Computed values

[a mean-field microkinetic model on RPBE//rev-vdW-DF2 (worse than guessing on published processes)] CoCp(CO)2/SiCl4/H2 thermal ALD process for CoSi2 on Co/Si-terminated CoSi2(110), doses: 10 Pa for 2 s then 100 Pa for 10 s then 100 Pa for 10 s, with 5 s purges (remark: this model missed its lab check; the precursor already loosens a ligand as it lands; the model has no sink for the precursor's carbon, so any that stays limits growth; no growth of CoSi2; that may be false, as this functional puts deposition too far uphill): net Co growth per cycle (100 °C) = 0.00 atoms/nm², net Si growth per cycle (100 °C) = 0.00 atoms/nm²